Computed values

| formula | space group | case | theory | result |
|---|---|---|---|---|
| Ba3OTe2 | Pnma | - | r2SCAN+rVV10 | shear modulus μ 18 GPa; Young's modulus E 45 GPa |
| Re3K2S6 | C2/c, no. 15 | carriers: electrons | HSE06 | smallest vertical energy difference, up to 5 eV, between the electron band and the next band near the conduction band edge in HSE06 0.00 eV |
| Zr3TeCl7 | P-3m1 | (0001) surface, slab: large | the study of adsorption in HSE06 (starting from r2SCAN+rVV10's structures) | energy of adsorption of CO from the Heyd–Scuseria–Ernzerhof (HSE06) functional -0.01 eV |
| HfZrZn2 | Fm-3m | (310) surface | r²SCAN | surface energy 2.1 J/m2 |